First-principles data

Q: What does DFT-PBE give for Mg2MnIr5B2 (P4/mbm)?
A: The a is 9.436 Å and the length of lattice vector c is 2.942 Å.